Calculated properties

[HSE] AuCuO [P21/m]: theoretical E_gap = 1.49 eV
[PET-OMat-S (machine-learned potential)] Fe7Pt [Pmmm], on the lattice of Fe7Ni: isotropic shear modulus μ (Hill approximation) = 85.02 GPa, Young's modulus E in the Hill approximation = 117.3 GPa, VRH Poisson's ratio = -0.310, v_L (polycrystal) = 3.607 km s⁻¹, polycrystalline shear wave velocity = 2.837 km s⁻¹, θ_D^el = 398.2 K
[GGA-PBEsol] intermetallic MgPtGa [I4mm]: density of states N(E) averaged over approximately E_F ± 0.2 eV = 0.272 states/eV per atom, ⟨v_F⟩ = 8.410 10⁵ m/s, isotropic shear modulus μ (Hill approximation) = 38.69 GPa, Young's modulus E in the Hill approximation = 104.2 GPa, c11 = 144.4 GPa, c12 = 131.7 GPa
[EAM (force field)] intermetallic Ti6Co5Cu [Immm]: lowest q = 0 optical phonon frequency ν_opt (minus sign if imaginary) = 29.58 cm⁻¹